Simulation summary

When the intermediate in the aqueous cleavage of the In-O bond of InF2(H2O)-OIn(OH)2(H2O) (a cluster model of In2O3) by HF with H3O⁺ (3 further explicit waters, etchant at 1 mol/L, its parts already together, a path on which the metal first binds the new group; at this point: with the bond whole and a new group other than water on the metal) is calculated with B3LYP-D4/C-PCM, the In-O distance (bond to the leaving group) is 2.148 Å.

We ran ωB97X-D3(BJ) on gaseous In(dmae)⁺ (doublet, cation of: (2-dimethylaminoethoxo)indium) and found that its In-O distance is 1.994 Å, its In-N distance is 2.298 Å and its N-In-O angle is 84 degrees.

We ran B3LYP-D4/C-PCM on the second intermediate in the aqueous cleavage of the In-O bond of [In(OH)3-OSi(OH)3]⁻ (a cluster model of a silicate of In) by HCl (3 further explicit waters, etchant at 1 mol/L, its parts already together, a path on which the metal first binds the new group; at this point: with the bond whole and a new group other than water on the metal) and found that its In-O distance (bond to the leaving group) is 2.426 Å, its In-Cl distance (new bond) is 2.507 Å and its angle between the new bond and the bond to the leaving group is 177 degrees.

We ran B3LYP-D4/C-PCM on the In2O3 model cluster In(OH)2(H2O)-OIn(OH)2(H2O) at the second transition state of its indium–oxygen bond scission by HBr in aqueous medium (3 further explicit waters, etchant at 1 mol/L, its parts already together, a path on which the metal first binds the new group; at this point: In-O breaks) and found that its In-O distance (bond to the leaving group) is 2.960 Å and its magnitude of the imaginary frequency is 90 cm-1.